First-principles data

FeAl3La4O12 (space group Im-3m, #229) by r2SCAN -> cell volume per atom 11 Å³/atom
Zr3GeSn2 (space group Cm, #8) by PBE -> calculated E_g 0.0 eV